DFT results

| crystal | space group | case | theory | result |
|---|---|---|---|---|
| (103)-oriented Ir3AlGe3 surface | P4_12_12 | - | DFT-r2SCAN | surface energy σ 1.53 J m-2 |
| Cs2BiVO6 | Pnma | temperature: 900, bands: hse06, carriers: electrons, doping: 19 | AMSET without the carriers' screening of phonons (r²SCAN's bands fitted to HSE06's, with spin-orbit coupling) | electron mobility at 900 K (AMSET) 1 cm²/(V s); electron mobility μe at 900 K along the second-highest-mobility axis (AMSET) 0.0 cm²/(V s); POP share of the total electron scattering rate at 900 K (pure crystal) 88 %; inverse electron lifetime due to polar phonons in the impurity-free crystal at 900 K 1628.1 per ps; electron drift mobility μ computed using AMSET at a carrier density of 10¹⁹ cm⁻³ and 900 K 1 cm²/(V s); electrical conductivity at an electron concentration of 10¹⁹ cm⁻³ and 900 K (AMSET) 1 S/cm |